DFT results

According to DFT-HSE06, Ti2S3 (R-3c) (on the lattice of V2S3) has a calculated band gap of 0.0 eV.
According to TASK, Al3B3Sb4As2 (P3m1) has a density of states within about 0.4 eV of the Fermi level of 0.033 states/eV per atom.
At the HSE12 level, C7H6ClNO4S (P-1) (-1.5% uniaxial strain along [001]) (remark: doubtful: the cell may not be fully relaxed) shows a calculated smallest direct gap of 3.984 eV.
According to DFT-HSE06, SnAsO4F (C2/m) has a density of 4.537 g/cm³, a mean distance to the nearest neighbour of 1.779 Å, a lattice constant a of 8.550 Å, a lattice constant b of 6.589 Å, a lattice constant c of 8.273 Å and a β of the conventional cell of 119.7 °.
At the WC level, ordered CdS0.2Te0.8 (R-3m) (remark: doubtful: it includes the strain energy of another functional's geometry) shows a formation energy of -0.3 eV per atom.
At the MACE-MPA-0 (machine-learned potential) level, NaO2Br (C2/c) shows a volume of 17 Å³ per atom.
At the EAM (force field) level, TiCoCuNi (F-43m) shows a lowest optical phonon at the zone centre (negative if imaginary) of 191.9 cm⁻¹.
According to EAM (force field), Fe3Co4Pd (Pm) has a shear modulus (Hill average) of 64.24 GPa, a Young's modulus (Hill average) of 173.2 GPa, a Poisson's ratio (Hill average) of 0.348, a longitudinal speed of sound in a polycrystal of 5.524 km/s, a transverse speed of sound in a polycrystal of 2.665 km/s and an elastic Debye temperature of 392.9 K.